DFT results

| formula | system | method | remark | result |
|---|---|---|---|---|
| unsupported 2-cation-layer HfO2 (110) slab cleaved from the tetragonal P42/nmc phase | indexed on a 3.6 × 3.6 × 5.2 Å cell, in-plane lattice relaxed, with areas as cut, bare, held to its symmetry | r2SCAN+rVV10 | not checked against measurements; the film left that phase as it relaxed, and what it became depends on the search | mean bond length in cation layer 1 (counted from the surface, mean of both faces) 2.160 Å |
| unsupported 6-cation-layer ZrO2 (110) slab cleaved from the tetragonal P42/nmc phase | indexed on a 3.6 × 3.6 × 5.2 Å cell, with 4 H2O taken up on each face per 26 Å² cell | r2SCAN+rVV10 | not checked against measurements | mean bond length in cation layer 1 (counted from the surface, mean of both faces) 2.203 Å; mean bond length in cation layer 2 (counted from the surface, mean of both faces) 2.137 Å; mean bond length in cation layer 3 (counted from the surface, mean of both faces) 2.162 Å |